{"formula": "aminated monoclinic HfO2(001), with 3.8 bridging NH2 and 3.8 bridging OH per nm²", "case": "surface Hf atom (bonded to 5 O and N, and to O of the adsorbate; 1.2 Å below the adsorbate-free surface's top heavy atom) beside intact adsorbed MeOH, coverage 0.95 per nm²", "xc": "r²SCAN ΔSCF on r²SCAN+rVV10 geometries", "remark": "its lab check passed, but had no case like this; the surface is metastable, as it has a lower form; its calibration, in a metal, may not carry over; less sure for a transition metal in a compound", "Hf 4f7/2 binding energy (referenced to the vacuum level of the adsorbate-free surface, calibrated to one measured line) [eV]": 20.66}